We ran LAK on r²SCAN geometries on a Ga atom (bonded to 4 O at 1.81 to 1.88 Å) (the lower in coupling of 2 such) in reduced-density amorphous InGaZnO4 (ρ = 5.53 g cm⁻³) (no defects, quench #8) (remark: such values missed their lab check; a learned potential made the glass; the sign means little, as η is near 1) and found that its ⁷¹Ga quadrupole coupling constant (C_Q) is -11.7 MHz.